DFT results

Q: What does ωB97M-V/C-PCM//B3LYP-D4 give for the aqueous cleavage of the Si-O bond of Si(OSiH3)(OH)F-OSiH3 (a cluster model of SiO2) by H3PO4 (3 further explicit waters, etchant at 1 mol/L, associative path) (remark: this method missed its lab check)?
A: The activation free energy at 25 °C (largest rise from the reactants or any earlier minimum) is 58.7 kJ/mol and the log₁₀(k$_{TST}$/s⁻¹) per bond (25 °C, [etchant] = 1 M) is 2.5.

Q: What does r2SCAN-D4//ωB97X-D3(BJ) give for the gas-phase dissociative ionization e⁻ + acnac → CH3CCHC(O)CH3 + NMe⁺ (rearranged) + 2 e⁻ (parent molecule: the neutral radical of the 4-methylamino-3-penten-2-onato ligand) (remark: not checked against measurements)?
A: The 0 K thermochemical limit for the reaction is 11.50 eV.